DFT results

Calculations on the Pnma PtSi(101)/F-43m BP(110) interface with r²SCAN+rVV10 with HSE06 band edges (remark: this method failed a lab check: a barrier's change between two metals on one substrate) yield an electron barrier of 1.13 eV and a hole barrier of 0.821 eV.
Calculations on the Fm-3m Pd(111)/P3221 SiO2(10-10) interface, lattice match 3 with r²SCAN+rVV10 with HSE06 band edges (remark: this method failed a lab check: a barrier's change between two metals on one substrate) yield an electron barrier of 4.08 eV and a hole barrier of 3.79 eV. Experiment gives Pd on SiO2 (amorphous) a Schottky barrier for electrons of 4.2 eV (film).